DFT results

crystal	case	method	remark	Bader charge of the reacting O atom at the transition state [e]	Bader charge of the reacting H atom at the transition state [e]	Bader charge of the reacting Al atom at the transition state [e]	Bader charge of the reacting C atom at the transition state [e]
hydroxylated monoclinic ZrO₂(1̄11) surface bearing 4.5 bridging OH per nm²	reaction O-H* + AlEt3 → O-AlEt2* + C2H6 (first ligand exchange), A_cell = 1.33 nm²	r2SCAN+rVV10	charges from the smooth valence density	-1.44	0.56	2.37	-0.47